Simulation summary

## reaction TiCpCl3* → TiCpCl2* + Cl* on Si-terminated C54-TiSi2(111) precovered with 5.1 I per nm², in-plane cell area 1.36 nm²
harmonic transition-state theory on optB88-vdW//rev-vdW-DF2 results
remark: the same calculation in rev-vdW-DF2 missed its lab check on clean surfaces' barriers; any barrier to entering the layer is left out; may be too fast, as any rise to the separated fragments isn't counted
log10 of the reaction probability per collision from the gas (300 °C, if the layer doesn't block it): -4.2

## the aqueous equilibrium [Pb(NH3)2(H2O)3]²⁺ ⇌ [Pb(NH3)2(OH)(H2O)2]⁺ + H⁺
r2SCAN-D4/SMD//B3LYP-D4 with 12 explicit outer waters results
remark: the same calculation in ωB97M-V/SMD missed its lab check; the method's mean absolute error on like measurements is 2.6 log units
pKa at 25 °C: 5.5

## clean Co(0001) surface, intact adsorbed EtCOOH, surface coverage 1.19 nm⁻²
r2SCAN on r2SCAN+rVV10 geometries results
work function with the adsorbate: 3.68 eV

## WO2Cl2 on Si-terminated tetragonal WSi2(112) with 5.6 preadsorbed I atoms per nm², in-plane cell area 1.24 nm²
rev-vdW-DF2 results
remark: the surface itself rearranges; the layer rearranges into a lower form than its reference; an adsorbed state may be short-lived; may include a further rebuilding of the surface
longest W-O bond length within the adsorbate: 2.11 Å

## elementary step CHCHCHCHCHCHO* + O* → CHCHCCHCHCHO* + OH* on Rh(100)
harmonic transition-state theory on rev-vdW-DF2 results
remark: this method missed its lab check on barriers
log10 of the forward rate constant in s⁻¹ (200 °C, per site at unit coverages): -2.4
log10 of the forward rate constant in s⁻¹ (300 °C, per site at unit coverages): 0.3
log10 of the forward rate constant in s⁻¹ (400 °C, per site at unit coverages): 2.2
log10 of the backward rate constant in s⁻¹ (300 °C, per site at unit coverages): -1.5

## TiO2/SiO2 superlattice (anatase structure, (100) orientation), 2 and 1 cation planes in turn, stress-free, space group P1, the ideal anatase cell's axes
PBEsol on r2SCAN+rVV10 geometries results
remark: this method missed its lab check
optical permittivity along a: 5.40
optical permittivity along b: 5.54
optical permittivity along c: 5.11

## layered hexagonal (held flat) AlN with Mg on 12.5% of the cation sites and Hf on 12.5% of the cation sites, with the dopants confined to every second basal plane, σ = 0, Al36Mg6Hf6N48 supercell
HSE06 on r2SCAN+rVV10 geometries results
remark: this method missed its lab check
calculated band gap (counting any defect levels): 2.70 eV

## ferroelectric orthorhombic hafnium dioxide, Ta_{Hf}-La_{Hf} associate, charge +1, spin 1/2, about C1 symmetry, nucleus: La with 8 O at 2.29 to 2.91 Å, part of the defect, 2.31 Å from the atom with the most spin
HSE06 results
remark: a lower, rearranged state exists; the electron may be partly the host's own; the isotropic part lacks core polarization
isotropic ¹³⁹La hyperfine coupling a: 129 MHz
axial ¹³⁹La hyperfine coupling b (A∥ = a + 2b): 47.0 MHz

## InAl3As4 (P-43m), interstitial Cu, an ordered alloy
r2SCAN results
Bader charge of the Cu atom (defect charge +1): 0.20 e
Bader charge of the Cu atom (defect charge 0): -0.35 e
Bader charge of the Cu atom (defect charge -1): -0.67 e

## In-Ga-Zn oxide (amorphous, 1:2:1 metal atomic ratio), Zn atom (neighbours O at 1.96, 2.03, 2.09 and 2.17 Å; nearest metal Ga at 2.93 Å), quenched structure 5, no defects
r2SCAN ΔSCF results
remark: not checked against measurements; a learned potential made the glass
core-level Zn 2p binding-energy shift (relative to its element's mean in the defect-free film): 0.62 eV

## a-SiO2 with 2.1 OSiMe3/nm² and 2.1 OH/nm², etch step (*O)3Si(OSi(CH3)3) + HF(g) + HF(g) → (*O)2SiF(OSi(CH3)3) + *OH + HF(g) (HF breaking the Si-O back bond, with a second HF as the proton's relay), surface Si with pre-reaction bonds to O of 1.60, 1.60, 1.66 and 1.66 Å, of which the 1.66 Å one breaks, lateral cell area 1.45 nm²
rev-vdW-DF2//r2SCAN+rVV10 results
remark: r2SCAN+rVV10 missed its lab check on barriers; one patch of a glass that a learned potential made; one site of one small amorphous model; the reference surface relaxed to a lower form
activation barrier (from the adsorbed state): 0.83 eV
transition-state energy (relative to the separated reactants): -0.10 eV
reverse barrier (from the adsorbed products): 1.17 eV

## the aqueous oxidation of the Ge-Ge bond of Ge(OH)3-GeH3 (a cluster model of germanium) by peracetic acid with HF, 3 further explicit waters, etchant at 1 mol/L, its parts already together, an alternative to the lowest path found, multistep oxidation
r2SCAN-D4/SMD//B3LYP-D4 results
remark: this method missed its lab check; ωB97M-V's barriers for Ge and SiGe are far above those from measured etch rates
Gibbs energy barrier at 25 °C (largest rise from the reactants or any minimum reached first): 54.1 kJ/mol

## amorphous InGaO_x (In/Ga = 1/5), O atom (bonded to 3 Ga; 2.77 Å from the defect) at an O vacancy holding one H (charge +1; as H on metal; the missing O was bonded to 3 Ga; nearest metals Ga at 1.7 Å, Ga at 2.1 Å, Ga at 2.2 Å, Ga at 3.4 Å and Ga at 3.6 Å)
r2SCAN results
remark: not checked against measurements; a learned potential made the glass; the structure isn't a minimum in HSE06; without the cell's charged background, about 0.2 eV higher per unit of positive charge; with the core hole its sign may differ
initial-state O 1s binding-energy shift (relative to its element's mean in the defect-free film): 0.28 eV
initial-state O 1s binding-energy shift (relative to the same atom without the defect): 0.22 eV

## cubic ordered Mg0.75Cd0.25Te (#215), Se_{Te}, chemically ordered alloy, elemental reservoirs (Δμi = 0 for all species)
r2SCAN+rVV10 with HSE06 band edges results
remark: not checked against measurements
formation energy with Fermi level in mid gap: -0.62 eV
most stable charge with Fermi level in mid gap: 0.00 e

## cubic niobium metal (Nb) (#229), solute Na atoms
RPBE on r2SCAN geometries results
remark: the same calculation in r2SCAN missed its lab check on differences between solutes
equilibrium activation energy of diffusion by vacancies, from its most stable site: 2.77 eV

## cleavage of RuCl2(CO)3* into RuCl(CO)3* and Cl* on CsCl-structured RuSi(110) with Ru/Si termination and 4.1 preadsorbed I per nm², in-plane cell area 0.97 nm²
RPBE//rev-vdW-DF2 results
remark: any barrier to entering the layer is left out
energy of the transition state relative to the gas-phase reactant: 0.69 eV